Calculated properties

formula  system  method  remark  result
NH₂O⁻ attack on a Si(GeH₃)(OH)₂-GeH₃ cluster representing SiGe with Si–Ge bond rupture in aqueous medium  with 3 extra explicit water molecules and 1 M etchant, via an associative route  ωB97M-V/SMD//B3LYP-D4  this method missed its lab check  Gibbs energy of the reactant complex relative to the separated reactants (25 °C) -27.2 kJ/mol; Gibbs energy of the first transition state relative to the separated reactants (Si-O forms and H transfer, 25 °C) 10.8 kJ/mol; Gibbs energy of the first intermediate relative to the separated reactants (adduct, 25 °C) -17.6 kJ/mol; Gibbs energy of the second transition state relative to the separated reactants (Si-Ge breaks, 25 °C) -11.6 kJ/mol; Gibbs energy of the second intermediate relative to the separated reactants (with the bond broken and a new group on the center, 25 °C) -41.4 kJ/mol; Gibbs energy of the third transition state relative to the separated reactants (H transfer, 25 °C) -27.6 kJ/mol
aqueous-phase H₂SO₄ attack cleaving the Ti–N linkage of the Ti(OH)₃-NHTi(OH)₃ cluster representing an oxidized titanium nitride surface  pathway with the new ligand coordinating to the metal first, 3 additional explicit waters, preformed etchant complex at 1 mol/L  ωB97M-V/SMD//B3LYP-D4  this method missed its lab check; includes the metal's uptake of water; the metal may hold too few waters; forms with a further bridge, which can be much lower, were left out  Gibbs energy of the reactant complex relative to the separated reactants (25 °C) -55.8 kJ/mol; Gibbs energy of the first transition state relative to the separated reactants (Ti-O forms, 25 °C) -50.1 kJ/mol; Gibbs energy of the first intermediate relative to the separated reactants (with the bond whole and a new group other than water on the metal, 25 °C) -96.2 kJ/mol; Gibbs energy of the second transition state relative to the separated reactants (Ti-O forms, 25 °C) -67.0 kJ/mol; Gibbs energy of the second intermediate relative to the separated reactants (with the bond whole and a new group other than water on the metal, 25 °C) -95.8 kJ/mol; Gibbs energy of the product complex relative to the separated reactants (25 °C) -135.6 kJ/mol
the aqueous oxidation of the Si-Ge bond of SiH2(GeH3)-GeH3 (a cluster model of SiGe) by peracetic acid  3 further explicit waters, etchant at 1 mol/L, one-step oxidation  ωB97M-V/SMD//B3LYP-D4  this method missed its lab check  Gibbs energy of the reactant complex relative to the separated reactants (25 °C) 21.6 kJ/mol; Gibbs energy of the transition state relative to the separated reactants (Si-O forms, Ge-O forms, Si-Ge breaks, O-O breaks and H transfer, 25 °C) 118.4 kJ/mol; Gibbs energy of the product complex relative to the separated reactants (25 °C) -404.8 kJ/mol
aqueous cleavage of the Ge-N bond of Ge(OH)3-NHGeH3 (a cluster model of germanium oxynitride) by HF  with 3 extra explicit water molecules and 1 M etchant, via an associative route  PBE0-D3(BJ)/SMD//B3LYP-D4  this method missed its lab check  Gibbs energy of the reactant complex relative to the separated reactants (25 °C) -1.3 kJ/mol; Gibbs energy of the first transition state relative to the separated reactants (Ge-F forms, 25 °C) 14.0 kJ/mol; Gibbs energy of the intermediate relative to the separated reactants (adduct, 25 °C) -28.2 kJ/mol; Gibbs energy of the second transition state relative to the separated reactants (Ge-N breaks, 25 °C) 10.1 kJ/mol; Gibbs energy of the product complex relative to the separated reactants (25 °C) -35.4 kJ/mol
aqueous-phase H₂O₂ oxidation of the Si-Si bond in a SiH₂(OH)-Si(GeH₃)₃ cluster representing SiGe  reactants plus 3 explicit H2O, etchant conc. 1 M, multistep oxidative route  r2SCAN-D4/SMD//B3LYP-D4  this method missed its lab check  Gibbs energy of the reactant complex relative to the separated reactants (25 °C) 16.7 kJ/mol; Gibbs energy of the first intermediate relative to the separated reactants (adduct, 25 °C) 65.2 kJ/mol; Gibbs energy of the second intermediate relative to the separated reactants (adduct, 25 °C) 40.1 kJ/mol; Gibbs energy of the third transition state relative to the separated reactants (Si-O forms, Si-Si breaks, O-O breaks and 2 H transfers, 25 °C) 52.5 kJ/mol; Gibbs energy of the product complex relative to the separated reactants (25 °C) -475.5 kJ/mol
the aqueous cleavage of the Si-Ge bond of Si(GeH3)2F-GeH3 (a cluster model of SiGe) by water  3 further explicit waters, in pure water, associative path  PBE0-D3(BJ)/SMD//B3LYP-D4  this method missed its lab check  Gibbs energy of the reactant complex relative to the separated reactants (25 °C) 23.0 kJ/mol; Gibbs energy of the first transition state relative to the separated reactants (Si-O forms and 2 H transfers, 25 °C) 67.5 kJ/mol; Gibbs energy of the first intermediate relative to the separated reactants (adduct, 25 °C) 68.2 kJ/mol; Gibbs energy of the second transition state relative to the separated reactants (Si-Ge breaks, 25 °C) 83.3 kJ/mol; Gibbs energy of the second intermediate relative to the separated reactants (with the bond broken and a new group on the center, 25 °C) 67.6 kJ/mol; Gibbs energy of the third transition state relative to the separated reactants (2 H transfers, 25 °C) 64.6 kJ/mol
Si(CH₃)₂(OH)–OSiH₃ + H₃PO₄ (aqueous Si–O cleavage, low-k organosilicate cluster model)  reactants plus 3 explicit H2O, etchant conc. 1 M, direct non-adduct route  ωB97M-V/SMD//B3LYP-D4  this method missed its lab check  Gibbs energy of the reactant complex relative to the separated reactants (25 °C) 21.3 kJ/mol; Gibbs energy of the transition state relative to the separated reactants (Si-O forms, Si-O breaks and 2 H transfers, 25 °C) 97.7 kJ/mol; Gibbs energy of the product complex relative to the separated reactants (25 °C) 19.6 kJ/mol
the aqueous cleavage of the Si-Si bond of SiH2(OH)-SiF3 (a cluster model of silicon) by HF2⁻  3 further explicit waters, etchant at 1 mol/L, associative path  PBE0-D3(BJ)/SMD//B3LYP-D4  this method missed its lab check  Gibbs energy of the reactant complex relative to the separated reactants (25 °C) 13.6 kJ/mol; Gibbs energy of the first transition state relative to the separated reactants (Si-F forms, 25 °C) 25.9 kJ/mol; Gibbs energy of the first intermediate relative to the separated reactants (adduct, 25 °C) 6.2 kJ/mol; Gibbs energy of the second transition state relative to the separated reactants (Si-Si breaks, 25 °C) 18.2 kJ/mol; Gibbs energy of the second intermediate relative to the separated reactants (with the bond broken and a new group on the center, 25 °C) 14.6 kJ/mol; Gibbs energy of the third transition state relative to the separated reactants (Si-F forms and H transfer, 25 °C) 33.5 kJ/mol
the aqueous cleavage of the Ge-Ge bond of GeH2(OH)-GeH3 (a cluster model of germanium) by HF2⁻  3 further explicit waters, etchant at 1 mol/L, direct path with no adduct  PBE0-D3(BJ)/SMD//B3LYP-D4  this method missed its lab check  Gibbs energy of the reactant complex relative to the separated reactants (25 °C) 20.7 kJ/mol; Gibbs energy of the intermediate relative to the separated reactants (with the bond broken and a new group on the center, 25 °C) 118.6 kJ/mol; Gibbs energy of the second transition state relative to the separated reactants (H transfer, 25 °C) 122.4 kJ/mol; Gibbs energy of the product complex relative to the separated reactants (25 °C) 21.7 kJ/mol
aqueous-phase Ge–H bond breaking by the HF₂⁻ ion in GeH(GeH₃)₂-H (a molecular model of germanium)  reactants plus 3 explicit H2O, etchant conc. 1 M, direct non-adduct route  DLPNO-CCSD(T)/CBS//B3LYP-D4 plus ωB97M-V/SMD solvation  this method missed its lab check  Gibbs energy of the reactant complex relative to the separated reactants (25 °C) 30.7 kJ/mol; Gibbs energy of the transition state relative to the separated reactants (Ge-F forms, Ge-H breaks and H transfer, 25 °C) 154.1 kJ/mol; Gibbs energy of the product complex relative to the separated reactants (25 °C) 34.4 kJ/mol
aqueous-phase attack of the H₂F₃⁻ ion that cleaves the Si–N bond of Si(NH₂)₂(OH)-NHSiH₃ (a cluster representing silicon nitride)  with 3 extra explicit water molecules and 1 M etchant, via an associative route  r2SCAN-D4/SMD//B3LYP-D4  this method missed its lab check  Gibbs energy of the reactant complex relative to the separated reactants (25 °C) -15.2 kJ/mol; Gibbs energy of the first transition state relative to the separated reactants (Si-F forms, 25 °C) 4.8 kJ/mol; Gibbs energy of the first intermediate relative to the separated reactants (adduct, 25 °C) -52.6 kJ/mol; Gibbs energy of the second transition state relative to the separated reactants (2 H transfers, 25 °C) -40.2 kJ/mol; Gibbs energy of the second intermediate relative to the separated reactants (adduct, 25 °C) -59.2 kJ/mol; Gibbs energy of the third transition state relative to the separated reactants (Si-F forms, 25 °C) -19.9 kJ/mol
cleavage of the Ga–As bond by HF in water for the GaCl₂(H₂O)-AsH₂ cluster model of GaAs  pathway with the entering group first bound to the metal, at 1 M etchant with 3 more explicit waters  r2SCAN-D4/SMD//B3LYP-D4  this method missed its lab check; includes the metal's uptake of water; the metal may hold too few waters  Gibbs energy of the reactant complex relative to the separated reactants (25 °C) 1.2 kJ/mol; Gibbs energy of the first transition state relative to the separated reactants (Ga-F forms and H transfer, 25 °C) 22.8 kJ/mol; Gibbs energy of the first intermediate relative to the separated reactants (with the bond whole and a new group other than water on the metal, 25 °C) -5.6 kJ/mol; Gibbs energy of the second transition state relative to the separated reactants (H transfer, 25 °C) 33.4 kJ/mol; Gibbs energy of the second intermediate relative to the separated reactants (with the bond whole and a new group other than water on the metal, 25 °C) 5.8 kJ/mol; Gibbs energy of the product complex relative to the separated reactants (25 °C) -12.8 kJ/mol
aqueous oxidation of the Si-Si bond of SiH3-SiH3 (a cluster model of silicon) by H2O2 with NH3  3 more explicit waters, c(etchant) = 1 mol/L, etchant preassembled, oxidation in multiple steps  PBE0-D3(BJ)/SMD//B3LYP-D4  this method missed its lab check  Gibbs energy of the reactant complex relative to the separated reactants (25 °C) 30.9 kJ/mol; Gibbs energy of the first transition state relative to the separated reactants (Si-O forms, 25 °C) 60.2 kJ/mol; Gibbs energy of the intermediate relative to the separated reactants (adduct, 25 °C) 55.0 kJ/mol; Gibbs energy of the second transition state relative to the separated reactants (Si-O forms, Si-Si breaks and O-O breaks, 25 °C) 76.7 kJ/mol; Gibbs energy of the product complex relative to the separated reactants (25 °C) -457.4 kJ/mol
aqueous-phase rupture of the Si–O linkage in SiF₃-OSiH₃, a cluster mimicking SiO₂, by OH⁻ in the presence of N(CH₃)₄⁺  associative mechanism, 3 additional explicit waters, preformed etchant complex at 1 mol/L  ωB97M-V/C-PCM//B3LYP-D4  this method missed its lab check  Gibbs energy of the reactant complex relative to the separated reactants (25 °C) 37.4 kJ/mol; Gibbs energy of the first intermediate relative to the separated reactants (adduct, 25 °C) -91.3 kJ/mol; Gibbs energy of the second transition state relative to the separated reactants (Si-O forms, 25 °C) -58.3 kJ/mol; Gibbs energy of the second intermediate relative to the separated reactants (adduct, 25 °C) -66.8 kJ/mol; Gibbs energy of the third transition state relative to the separated reactants (2 H transfers, 25 °C) -20.0 kJ/mol; Gibbs energy of the third intermediate relative to the separated reactants (adduct, 25 °C) -43.5 kJ/mol
aqueous cleavage of the Si-Si bond of SiF-Si at a corner of a ten-atom cage cut from silicon and capped with H, as on a (111) face (a cluster model of silicon) by HF  with 3 extra explicit water molecules and 1 M etchant, via an associative route  PBE0-D3(BJ)/SMD//B3LYP-D4  this method missed its lab check  Gibbs energy of the reactant complex relative to the separated reactants (25 °C) 25.0 kJ/mol; Gibbs energy of the first transition state relative to the separated reactants (Si-F forms and 2 H transfers, 25 °C) 56.8 kJ/mol; Gibbs energy of the first intermediate relative to the separated reactants (adduct, 25 °C) 53.8 kJ/mol; Gibbs energy of the second intermediate relative to the separated reactants (with the bond broken and a new group on the center, 25 °C) 94.7 kJ/mol; Gibbs energy of the third transition state relative to the separated reactants (H transfer, 25 °C) 108.5 kJ/mol; Gibbs energy of the product complex relative to the separated reactants (25 °C) -19.9 kJ/mol
cleavage of the Ga–O bond in the Ga(OH)₂(H₂O)–OIn(OH)₂(H₂O) cluster (a model of In, Ga, Zn or Sn oxide, e.g. IGZO or ITO) by aqueous HCl  pathway with the new ligand coordinating to the metal first, 3 additional explicit waters, preformed etchant complex at 1 mol/L  ωB97M-V/C-PCM//B3LYP-D4  this method missed its lab check; includes the metal's uptake of water; the metal may hold too few waters; forms with a further bridge, which can be much lower, were left out  Gibbs energy of the reactant complex relative to the separated reactants (25 °C) -115.8 kJ/mol; Gibbs energy of the intermediate relative to the separated reactants (with the bond whole and a new group other than water on the metal, 25 °C) -99.1 kJ/mol; Gibbs energy of the product complex relative to the separated reactants (25 °C) -78.5 kJ/mol
OH⁻ attack on a SiF₃-OSiH₃ cluster representing SiO₂ with Si–O bond rupture in aqueous medium  with 3 extra explicit water molecules and 1 M etchant, via an associative route  PBE0-D3(BJ)/SMD//B3LYP-D4  this method missed its lab check  Gibbs energy of the reactant complex relative to the separated reactants (25 °C) 35.6 kJ/mol; Gibbs energy of the first intermediate relative to the separated reactants (adduct, 25 °C) -67.8 kJ/mol; Gibbs energy of the second transition state relative to the separated reactants (Si-O forms, 25 °C) -39.0 kJ/mol; Gibbs energy of the second intermediate relative to the separated reactants (adduct, 25 °C) -37.8 kJ/mol; Gibbs energy of the third transition state relative to the separated reactants (2 H transfers, 25 °C) -3.6 kJ/mol; Gibbs energy of the third intermediate relative to the separated reactants (adduct, 25 °C) -18.0 kJ/mol
aqueous oxidation of the Si-Ge bond of Si(GeH3)(OH)2-GeH3 (a cluster model of SiGe) by peracetic acid with HF  3 more explicit waters, c(etchant) = 1 mol/L, etchant preassembled, oxidation in multiple steps  ωB97M-V/C-PCM//B3LYP-D4  this method missed its lab check  Gibbs energy of the reactant complex relative to the separated reactants (25 °C) 13.7 kJ/mol; Gibbs energy of the first transition state relative to the separated reactants (Si-O forms and H transfer, 25 °C) 71.6 kJ/mol; Gibbs energy of the intermediate relative to the separated reactants (adduct, 25 °C) 58.4 kJ/mol; Gibbs energy of the second transition state relative to the separated reactants (Ge-O forms, Si-Ge breaks and O-O breaks, 25 °C) 83.4 kJ/mol; Gibbs energy of the product complex relative to the separated reactants (25 °C) -471.5 kJ/mol
aqueous reaction Si(NH₂)₃-NHSiH₃ + HF + H₃PO₄ (Si–N cleavage, silicon nitride cluster model)  associative mechanism, 3 additional explicit waters, preformed etchant complex at 1 mol/L  ωB97M-V/SMD//B3LYP-D4  this method missed its lab check  Gibbs energy of the reactant complex relative to the separated reactants (25 °C) -12.0 kJ/mol; Gibbs energy of the first intermediate relative to the separated reactants (adduct, 25 °C) -81.9 kJ/mol; Gibbs energy of the second intermediate relative to the separated reactants (adduct, 25 °C) -70.8 kJ/mol; Gibbs energy of the third transition state relative to the separated reactants (Si-O forms, 25 °C) -50.8 kJ/mol; Gibbs energy of the third intermediate relative to the separated reactants (adduct, 25 °C) -90.3 kJ/mol; Gibbs energy of the fourth intermediate relative to the separated reactants (adduct, 25 °C) -129.1 kJ/mol
the aqueous cleavage of the Si-N bond of Si(NH2)3-N(CH3)SiH3 (a cluster model of SiCN) by HF2⁻  3 further explicit waters, etchant at 1 mol/L, associative path  LC-ωPBE-D3(BJ)/SMD//B3LYP-D4  this method missed its lab check  Gibbs energy of the reactant complex relative to the separated reactants (25 °C) 16.7 kJ/mol; Gibbs energy of the first transition state relative to the separated reactants (Si-F forms, 25 °C) 40.4 kJ/mol; Gibbs energy of the first intermediate relative to the separated reactants (adduct, 25 °C) -16.8 kJ/mol; Gibbs energy of the second intermediate relative to the separated reactants (adduct, 25 °C) 42.9 kJ/mol; Gibbs energy of the third intermediate relative to the separated reactants (adduct, 25 °C) 0.8 kJ/mol; Gibbs energy of the fourth transition state relative to the separated reactants (Si-N breaks, 25 °C) 23.1 kJ/mol
Si–Si bond cleavage by water in the Si cluster model Si(OH)₂F-SiH₃ in the aqueous phase  3 additional explicit water molecules, pure water, associative mechanism  DLPNO-CCSD(T)/CBS//B3LYP-D4 plus ωB97M-V/SMD solvation  this method missed its lab check  Gibbs energy of the reactant complex relative to the separated reactants (25 °C) 10.6 kJ/mol; Gibbs energy of the first transition state relative to the separated reactants (Si-O forms and H transfer, 25 °C) 66.0 kJ/mol; Gibbs energy of the intermediate relative to the separated reactants (adduct, 25 °C) 61.6 kJ/mol; Gibbs energy of the second transition state relative to the separated reactants (Si-Si breaks and 3 H transfers, 25 °C) 98.3 kJ/mol; Gibbs energy of the product complex relative to the separated reactants (25 °C) -104.4 kJ/mol
aqueous-phase attack of the OH⁻ ion that cleaves the Si–N bond of Si(NH₂)₂F-NHSiH₃ (a cluster representing silicon nitride)  with 3 extra explicit water molecules and 1 M etchant, via an associative route  DLPNO-CCSD(T)/CBS//B3LYP-D4 plus ωB97M-V/SMD solvation  this method missed its lab check  Gibbs energy of the reactant complex relative to the separated reactants (25 °C) 33.0 kJ/mol; Gibbs energy of the first transition state relative to the separated reactants (Si-O forms, 25 °C) 57.1 kJ/mol; Gibbs energy of the first intermediate relative to the separated reactants (adduct, 25 °C) -4.3 kJ/mol; Gibbs energy of the second transition state relative to the separated reactants (H transfer, 25 °C) 34.4 kJ/mol; Gibbs energy of the second intermediate relative to the separated reactants (adduct, 25 °C) 30.5 kJ/mol; Gibbs energy of the third transition state relative to the separated reactants (Si-N breaks and H transfer, 25 °C) 31.3 kJ/mol
aqueous oxidation of the Si-Si bond of SiH3-SiH3 (a cluster model of silicon) by H2O2 with F⁻  3 more explicit waters, c(etchant) = 1 mol/L, etchant preassembled, oxidation in multiple steps  DLPNO-CCSD(T)/CBS//B3LYP-D4 plus ωB97M-V/SMD solvation  this method missed its lab check  Gibbs energy of the reactant complex relative to the separated reactants (25 °C) 26.0 kJ/mol; Gibbs energy of the first transition state relative to the separated reactants (Si-O forms and 2 H transfers, 25 °C) 79.9 kJ/mol; Gibbs energy of the intermediate relative to the separated reactants (adduct, 25 °C) 74.8 kJ/mol; Gibbs energy of the second transition state relative to the separated reactants (Si-O forms, Si-Si breaks, O-O breaks and H transfer, 25 °C) 98.8 kJ/mol; Gibbs energy of the product complex relative to the separated reactants (25 °C) -494.9 kJ/mol
the aqueous oxidation of the Si-Si bond of SiH2(OH)-SiF3 (a cluster model of silicon) by HO2⁻  3 further explicit waters, etchant at 1 mol/L, multistep oxidation  ωB97M-V/C-PCM//B3LYP-D4  this method missed its lab check  Gibbs energy of the reactant complex relative to the separated reactants (25 °C) -31.9 kJ/mol; Gibbs energy of the first transition state relative to the separated reactants (Si-O forms and 3 H transfers, 25 °C) -5.2 kJ/mol; Gibbs energy of the intermediate relative to the separated reactants (with the bond whole, 25 °C) -73.1 kJ/mol; Gibbs energy of the second transition state relative to the separated reactants (Si-O forms, Si-Si breaks, O-O breaks and 3 H transfers, 25 °C) -35.3 kJ/mol; Gibbs energy of the product complex relative to the separated reactants (25 °C) -659.8 kJ/mol